DFT results

| Compound | Space group | System | Theory | Remark | Result |
|---|---|---|---|---|---|
| RhPS4 | P-1 | - | r2SCAN + spin-orbit coupling | The undoped crystal's own electrons and holes change the coefficient by 10 μV/K or more up to 10¹⁸ per cm³ at 900 K, and the second set's often at heavier doping and lower temperature too. Those values hang on the gap, and on giving electrons and holes the same relaxation time. r2SCAN usually makes a gap too narrow. HSE06 gives these bands a gap of 2.11 eV | thermopower S (undoped, best-conducting direction, 900 K) 362 μV/K; intrinsic Seebeck coefficient along the second most conductive axis at 900 K -659 μV/K; 900 K undoped thermopower along the axis of third-highest σ -484 μV/K |
| Hf7ZrO16 (hafnium zirconium oxide) | #1 | n-type carriers | HSE06 + spin-orbit coupling | - | Seebeck coefficient at 300 K and a carrier concentration of 1e+18 cm⁻³ -658 μV/K; Seebeck coefficient at 300 K and a carrier concentration of 1e+19 cm⁻³ -460 μV/K; Seebeck coefficient at 300 K and a carrier concentration of 1e+20 cm⁻³ -270 μV/K; Seebeck coefficient at 300 K and a carrier concentration of 1e+21 cm⁻³ -106 μV/K |